{"compound": "F8Pd2Ru", "space_group": "C2/m", "method": "r²SCAN", "principal EFG component V_zz at the Ru site [×10²¹ V/m²]": 17.5, "ruthenium electric field gradient (EFG) asymmetry parameter": 0.13, "unsigned quadrupole coupling constant (QCC) of Ru [MHz]": 194, "Ru NQR frequency ν_NQR (highest line) [MHz]": 58.1}
{"compound": "Nb3Sn2Ti2", "space_group": "C2/m", "method": "r²SCAN", "Nb–Nb nearest-neighbor distance [Å]": 2.79, "shortest Ti–Nb distance [Å]": 2.85, "shortest Nb–Sn distance [Å]": 2.91}